| crystal | space group | functional | net magnetization [Bohr magnetons per atom] |
|---|---|---|---|
| PdNiTi$_{6}$ | P4mm, tetragonal | DFT-r2SCAN | 0.00 |
| Sb$_{4}$As$_{2}$Se$_{3}$ | C2/m, monoclinic | r2SCAN+rVV10 | 0.00 |
| Ti$_{5}$C$_{4}$N | I4/m, tetragonal | DFT-r2SCAN | 0.00 |
| VNi20Al2B6 | Fm-3m | DFT-r2SCAN | 0.00 |
| TaTi$_{3}$LaN$_{5}$ | Pmmn, orthorhombic | DFT-PBEsol | 0.00 |
| α-silver(II) sulfate | C2/c, monoclinic | r2SCAN+rVV10 | 0.00 |
| Ga$_{2}$Se$_{5}$ | C2/m, monoclinic | r2SCAN+rVV10 | 0.00 |
| La2SiO4Te | Pbcm | r2SCAN+rVV10 | 0.00 |